{"compound": "L21 AlCrFe₂", "method": "DFT-r2SCAN", "absorption of a small sphere in water (400 to 700 nm) [μm²/μm³]": 12, "absorption of a small sphere in water (700 to 1350 nm) [μm²/μm³]": 4.1}
{"compound": "Eu₄Sb₂O", "space_group": "I4/mmm, tetragonal", "method": "DFT-HSE06", "computed gap of one spin [eV]": 1.42}